First-principles data

Calculations on Be_i at the 30° Ga-core Shockley partial in gallium monoarsenide (GaAs) in F-43m (Burgers vector 1/6⟨112⟩, line along ⟨110⟩, glide plane (111), core structure: glide set, with its core atoms paired along the line, one defect per 16.0 Å of line) with HSE06 on r2SCAN geometries (remark: the same calculation in r2SCAN missed its lab check in Si; the core shifts or is rebuilt, so it depends on the defects' spacing; includes the potential of a charged line, which depends on the cell) yield a binding energy to the dislocation (positive if they attract, charge +2) of 1.43 eV.
Calculations on perfect 60° dislocation with an interstitial Si at its core, in elemental silicon (Si) in Fd-3m (Burgers vector 1/2⟨110⟩, line along ⟨110⟩, glide plane (111), core structure: glide set, with a 5/7 ring and its core atoms paired along the line, one defect per 15.4 Å of line) with dielectric-dependent r2SCAN hybrid on r2SCAN geometries (remark: the same calculation in r2SCAN missed its lab check) yield a binding energy to the dislocation (positive if they attract, Fermi level at mid-gap, charge 0 at the core and +2 in the bulk) of 2.26 eV.
With HSE06 on r2SCAN geometries, we obtain for Si-site W at the 90° C-core Shockley partial in carborundum (SiC) in F-43m (Burgers vector 1/6⟨112⟩, line along ⟨110⟩, glide plane (111), core structure: glide set, with the double-period reconstruction, one defect per 12.3 Å of line) (remark: the same calculation in r2SCAN missed its lab check in Si) a binding energy to the dislocation (positive if they attract, Fermi level 0.55 eV above the valence band) of 0.79 eV and a binding energy to the dislocation (positive if they attract, Fermi level 2.23 eV above the valence band) of 2.16 eV.